{"compound": "1T-TiSe₂", "space_group": "P3̄m1, #164", "system": "under biaxial strain of -2% in the (0001) plane", "method": "DFT (r2SCAN)", "N(E) within ~0.2 eV of EF [states/eV per atom]": 0.254, "mean magnitude of the group velocity on the Fermi surface [10⁵ m/s]": 3.955}
{"compound": "cubic perovskite MoCaO₃", "method": "DFT (r2SCAN)", "N(E) within ~0.2 eV of EF [states/eV per atom]": 0.352}
{"compound": "hcp Ir", "space_group": "P6₃/mmc, #194", "system": "under biaxial strain of -1% in the (0001) plane", "method": "DFT (PBE)", "N(E) within ~0.2 eV of EF [states/eV per atom]": 1.215, "mean magnitude of the group velocity on the Fermi surface [10⁵ m/s]": 5.432, "strain-induced change in total energy [meV per atom]": 5.394, "⟨σ∥⟩ (tension positive) [GPa]": -6.020}
{"compound": "NbBiO₂", "space_group": "R3̄m, #166", "method": "DFT (PBEsol)", "N(E) within ~0.2 eV of EF [states/eV per atom]": 0.767, "mean magnitude of the group velocity on the Fermi surface [10⁵ m/s]": 3.444}
{"compound": "CsCl-type BiTh", "method": "r²SCAN+D3(BJ)-ATM", "N(E) within ~0.2 eV of EF [states/eV per atom]": 0.990, "mean magnitude of the group velocity on the Fermi surface [10⁵ m/s]": 4.059}
{"compound": "WVO₅", "space_group": "I4mm, #107", "method": "r²SCAN+rVV10", "N(E) within ~0.2 eV of EF [states/eV per atom]": 0.321}
{"compound": "C11b MoGe₂", "method": "r²SCAN+rVV10", "N(E) within ~0.2 eV of EF [states/eV per atom]": 0.182, "mean magnitude of the group velocity on the Fermi surface [10⁵ m/s]": 4.047}
{"compound": "SnPbAs₂", "space_group": "R3m, #160", "method": "MS2", "N(E) within ~0.2 eV of EF [states/eV per atom]": 0.443}
{"compound": "NiCoHfY", "space_group": "Pmc2₁, #26", "system": "+1.6% [100] uniaxial strain", "method": "DFT (PBEsol)", "N(E) within ~0.2 eV of EF [states/eV per atom]": 0.718, "strain-induced change in total energy [meV per atom]": 0.702, "axial stress under uniaxial loading (tensile positive) [GPa]": 0.952}
{"compound": "Ti₃TaSi₄", "space_group": "Pmmm, #47", "system": "under 4.5 GPa pressure", "method": "DFT (r2SCAN)", "N(E) within ~0.2 eV of EF [states/eV per atom]": 0.525}
{"compound": "diamond-cubic Ge", "method": "AM05", "N(E) within ~0.2 eV of EF [states/eV per atom]": 0.018}
{"compound": "O1-CoO₂", "space_group": "P3̄m1, #164", "method": "rev-vdW-DF2", "N(E) within ~0.2 eV of EF [states/eV per atom]": 0.894, "mean magnitude of the group velocity on the Fermi surface [10⁵ m/s]": 1.627, "spin polarisation in the vicinity of the Fermi level [%]": -42.19, "maximum local spin moment [μ_B]": 0.494}
{"compound": "hexagonal Ag₂O", "method": "DFT (r2SCAN)", "N(E) within ~0.2 eV of EF [states/eV per atom]": 0.593, "mean magnitude of the group velocity on the Fermi surface [10⁵ m/s]": 3.822}
{"compound": "NbMoS4", "system": "sheet", "method": "r²SCAN+SOC", "N(E) within ~0.2 eV of EF [states/eV per atom]": 0.410}
{"compound": "TaNb4C5", "space_group": "C2/m", "system": "+3% uniaxial strain along [010]", "method": "DFT (PBEsol)", "N(E) within ~0.2 eV of EF [states/eV per atom]": 0.351, "strain-induced change in total energy [meV per atom]": 13.83, "axial stress under uniaxial loading (tensile positive) [GPa]": 13.55}
{"compound": "SnPbZn₂", "space_group": "Pm, #6", "system": "under biaxial strain of +2% in the (001) plane", "method": "DFT (PBEsol)", "N(E) within ~0.2 eV of EF [states/eV per atom]": 0.414, "mean magnitude of the group velocity on the Fermi surface [10⁵ m/s]": 10.66}